DFT results

We ran LDA on Ru substituting for Rh in Sc3Rh2In3 in P-62m (1 in 6) and found that its density of states within about 0.4 eV of the Fermi energy is 0.652 states/eV per atom.

When a neutral Sr interstitial in Sr2Cu4ZnSi3 in P-4m2 (30-atom cell) is calculated with SG4, the density of states within about 0.4 eV of the Fermi energy is 0.391 states/eV per atom.

When a neutral Ta vacancy defect (Vac_Ta) in Ta-Rh compound TaRh₂ in P6₃/mmc, #194 (36-site supercell) is calculated with HSE, the density of states within about 0.4 eV of the Fermi energy is 0.412 states/eV per atom.

We ran r²SCAN on a substitutional Ca impurity at the Mg site (Ca_Mg) in Mg-La-Y compound MgLaY in I4mm, #107 (on 1 of 9 sublattice sites) and found that its density of states within about 0.4 eV of the Fermi energy is 1.146 states/eV per atom.

We ran r2SCAN+D3(BJ) on Mo₃TaSe₂S₄Te₂ in Cm, #8 and found that its density of states within about 0.4 eV of the Fermi energy is 0.288 states/eV per atom and its mixing energy relative to TaMo₃Se₆Te₂ and TaMo₃S₆Te₂ in the Cm structure is -7.591 meV atom⁻¹.

We ran r²SCAN on a substitutional Mg impurity at the Ti site (Mg_Ti) in titanium tungsten silicide TiWSi in Pnma, #62 (on 1 of 8 sublattice sites) and found that its density of states within about 0.4 eV of the Fermi energy is 0.378 states/eV per atom.

When Bi substituting for Al (site 1 of 2) in Al4Zr2C5 in R-3m (1 in 12) is calculated with HSE, the density of states within about 0.4 eV of the Fermi energy is 0.063 states/eV per atom.

We ran MS-PBEl on a substitutional Se impurity at the S site (Se_S) in NiAs-type titanium(II) sulfide (6.25% Se doping) and found that its density of states within about 0.4 eV of the Fermi energy is 0.585 states/eV per atom.